At the r2SCAN-D4//PBE0-D3(BJ) level, the gas-phase reaction Ta((CH3)3CN)(N(CH3)2)3 → Ta(N(CH3)2)3 + (CH3)3CN (remark: not checked against measurements; a species has a lower, rearranged form) shows a reaction enthalpy Δ$_r$H at T = 298 K of 581.7 kJ/mol.

At the r2SCAN-D4//PBE0-D3(BJ) level, the gas-phase reaction BEt3 + NH3 → BEt2(NH2) + C2H6 (remark: not checked against measurements) shows a reaction enthalpy ΔH$_r$ at T = 298 K of -127.7 kJ/mol.

According to r2SCAN-D4//PBE0-D3(BJ), the gas-phase reaction Ir(EtCp)(chd) + NH3 → Ir(NH2)(chd) + EtCpH (chd: 1,3-cyclohexadiene) (remark: not checked against measurements) has a reaction enthalpy ΔH$_r$ at T = 298 K of 175.4 kJ/mol.

At the r2SCAN-D4//PBE0-D3(BJ) level, the gas-phase reaction Ir(EtCp)(cod) → Ir(cod) + EtCp (cod: 1,5-cyclooctadiene) (remark: not checked against measurements) shows a reaction enthalpy Δ$_r$H at T = 298 K of 447.7 kJ/mol.

According to CCSD(T)//ωB97X-D3(BJ), the gas-phase reaction HfCl4 + cyclo[NHSiH2NHSiH2] → Hf(NHSiH2NHSiH2Cl)Cl3 (second reactant: a molecular model of a silazane ring of two Si; surface modeled: silicon nitride) (remark: not checked against measurements; the new group bends back onto the metal, which a surface may not allow; a structure keeps a stray imaginary mode) has an enthalpy change of the reaction at 298 K of -109.5 kJ/mol.

According to PBE0-D3(BJ), the gas-phase reaction GeH3(NEt2) → GeH3(NHEt) + C2H4 (remark: not checked against measurements) has a reaction enthalpy ΔH$_r$ at T = 298 K of 85.4 kJ/mol and a ΔS$_{rxn}$ at 298 K and 1 bar of 166 J/(mol K).

According to PW6B95-D3(BJ)//ωB97X-D3(BJ), the gas-phase oxidative addition Rh(CH2CHCH2)(CO)2 + SiH2Cl2 → Rh(CH2CHCH2)(SiH2Cl)Cl(CO)2 (remark: the same calculation in ωB97M-V missed its lab check on transition metals' reaction enthalpies; a species has a lower, rearranged form) has an enthalpy change of the reaction at 298 K of 24.8 kJ/mol.

At the CCSD(T)//ωB97X-D3(BJ) level, the oxidative addition Ru(tmm)(CO)$_2$(g) + CH$_4$(g) → RuH(CH$_3$)(tmm)(CO)$_2$(g) (tmm: trimethylenemethane) (remark: the same calculation in ωB97M-V missed its lab check on transition metals' reaction enthalpies; a species has a lower, rearranged form) shows an enthalpy change of the reaction at 298 K of 189.7 kJ/mol.

According to PBE0-D3(BJ), the gas-phase reaction PhEt → cyclo[C(CHCH3)CHCHCHCHCH] + H (PhEt: ethylbenzene) (remark: not checked against measurements) has a reaction enthalpy Δ$_r$H at T = 298 K of 347.5 kJ/mol and a ΔS$_{rxn}$ (298 K, 1 bar) of 121 J/(mol K).

At the PBE0-D3(BJ) level, the gas-phase reaction RuCpEt(CO)2 + NH3 → RuCp(NH2)(CO)2 + C2H6 (remark: not checked against measurements) shows a reaction enthalpy ΔH$_r$ at T = 298 K of 27.9 kJ/mol and a ΔS$_{rxn}$ at 298 K and 1 bar of 12 J/(mol K).

According to CCSD(T)//ωB97X-D3(BJ), the gas-phase addition reaction of MoO$_2$Cl$_2$ with HCl giving MoO(OH)Cl$_3$ (remark: not checked against measurements) has an enthalpy change of the reaction at 298 K of 25.5 kJ/mol.

At the r2SCAN+rVV10//PBE0-D3(BJ) level, the gas-phase reaction Al(CH3)BrCl → AlBr + CH3Cl (remark: not checked against measurements) shows a reaction enthalpy Δ$_r$H at T = 298 K of 313.1 kJ/mol.